compound, symmetry, theory, volume [Å³/atom]
AlMo, C2/m, PBEsol, 15.0
TiV3C3, R3m, PET-MAD-S 1.6 (machine-learned potential), 10.2
Sb4Te2S, R-3m, r2SCAN+D3(BJ)-ATM, 30.6
Cd5HgSe3Te3, P3m1, SevenNet-l3i5 (machine-learned potential), 33.3